[HSE06] orthorhombic PuHg3O2F6 in Cmmm: theoretical band-gap energy = 2.51 eV
[HSE06] triclinic C13H14FeO5 in P-1: theoretical band-gap energy = 5.07 eV
[HSE06] rhombohedral aluminum titanium vanadium oxide (AlTiV2O6) in R3: theoretical band-gap energy = 1.37 eV
[HSE06] (NH4)4(CO3)(HCO3)2·H2O in Fmm2: theoretical band-gap energy = 6.71 eV
[HSE06] monoclinic thallium beryllium bromide (TlBeBr3) in C2/m: theoretical band-gap energy = 4.42 eV
[r²SCAN] Mn2Co2NiPtAl2 in P-4m2: theoretical band-gap energy = 0.00 eV
[r²SCAN] monoclinic Mg-Cu-Ga compound Mg3Cu4Ga2 in C2/m: theoretical band-gap energy = 0.00 eV
[HSE06] orthorhombic ScAuGeS3 in Cmcm: theoretical band-gap energy = 1.14 eV
[HSE06] rhombohedral ZnMnC2O6 in R-3: theoretical band-gap energy = 5.16 eV
[r2SCAN+U] Ra2Cu3O4Br2 in I4/mmm: theoretical band-gap energy = 0.27 eV
[HSE06] rhombohedral thallium iodide (TlI3) in R-3m: theoretical band-gap energy = 1.34 eV
[HSE06] tetragonal radium osmium oxide (Ra3OsO7) in P4/mbm: theoretical band-gap energy = 0.95 eV